Simulation summary

Task: estimate the r2SCAN result for the (1 0 1) surface plane of Pd2ZnSi (P21).
Answer: surface formation energy 1.33 J m-2

Q: What does r2SCAN give for the (11-22) surface plane of HoGa2 (P6/mmm)?
A: The surface formation energy is 1.28 J m-2.